Simulation summary

| Formula | Symmetry | Functional | Computed excess of the smallest direct bandgap over the fundamental bandgap at the DD-RSH-CAM level [eV] |
|---|---|---|---|
| CsK2Sb | Fm-3m | DD-RSH-CAM with spin-orbit coupling | 0.00 |